formula	case	theory	remark	median lowest-site insertion energy E<sub>ins</sub> (5 cells, free-gas reference, negative = bound) [eV]
a-CaMgSi<sub>2</sub>O<sub>6</sub>	one H2O molecule	PBE0-D3(BJ) on r2SCAN+rVV10 geometries	not checked against measurements; a learned potential made the glass; for the intact gas, which may also react with the glass	-1.18